Computed values

Compound	Case	Method	Remark	Result
fluorinated monoclinic HfO2(-111), with 18.3 F per nm², after 4.6 exchanges per nm² of O for 2 F	one impact of a neutral 25 eV Ar atom, incident along the normal, aimed at a point 0.1 Å from the highest Hf atom, on a line that passes 1.35 Å from F 1.2 Å above the top and 1.67 Å from F 1.0 Å above the top, slab at 0 K	r2SCAN molecular dynamics	not checked against measurements; one trajectory, not a mean	number of lost slab bonds between the atoms that remain, after relaxing 2; number of new slab bonds among the atoms that stay, after relaxing 4
clean (110) surface of molybdenum	one impact of a neutral 25 eV Ne atom, incident along the normal, on a line that passes 0.87 Å from Mo at the top and 0.84 Å from Mo 2.1 Å below the top, slab at 0 K	r2SCAN molecular dynamics	not checked against measurements; one trajectory, not a mean	number of substrate bonds left broken 0.00
(2×1)-reconstructed silicon (100) surface with one bromine atom bonded to each dimer atom	one impact of a neutral 50 eV Ar atom, incident at 75° from the normal, on a line that passes 1.18 Å from Br 2.1 Å above the top and 0.66 Å from Br 2.1 Å above the top, slab at 0 K	r2SCAN molecular dynamics	not checked against measurements; one trajectory, not a mean	number of substrate bonds left broken 0.00
single-layer MoS2	one impact of a neutral 25 eV N atom, incident along the normal, on a line that passes 1.44 Å from S at the top and 1.89 Å from S at the top, slab at 0 K	r2SCAN molecular dynamics	not checked against measurements; one trajectory, not a mean	number of substrate bonds left broken 0.00
bare (0001) surface of β-Si3N4 in a reconstructed form	one impact of a neutral 5 eV H atom, incident along the normal, on a line that passes 1.78 Å from N 0.8 Å below the top and 0.46 Å from Si 1.9 Å below the top, slab at 0 K	r2SCAN molecular dynamics	not checked against measurements; one trajectory, not a mean	number of substrate bonds left broken 0.00
clean (100) surface of copper	one impact of a neutral 50 eV Ar atom, incident along the normal, on a line that passes 0.95 Å from Cu at the top and 1.75 Å from Cu at the top, slab at 0 K	r2SCAN molecular dynamics	not checked against measurements; an atom ended towards the impact's periodic image; one trajectory, not a mean	number of lost slab bonds between the atoms that remain, after relaxing 15; number of new slab bonds among the atoms that stay, after relaxing 7
unterminated α-Al2O3(0001)	one impact of a neutral 25 eV Ar atom, incident along the normal, aimed at a point 0.1 Å from the highest Al atom, on a line that passes 0.10 Å from Al at the top and 1.61 Å from O 0.1 Å below the top, slab at 0 K	r2SCAN molecular dynamics	not checked against measurements; one trajectory, not a mean	number of substrate bonds left broken 0.00
clean (0001) surface of ruthenium	one impact of a neutral 5 eV H atom, incident along the normal, on a line that passes 0.77 Å from Ru at the top and 1.30 Å from Ru 2.0 Å below the top, slab at 0 K	r2SCAN molecular dynamics	not checked against measurements; one trajectory, not a mean; leaves out the loss to the electrons, which may be larger	number of substrate bonds left broken 0.00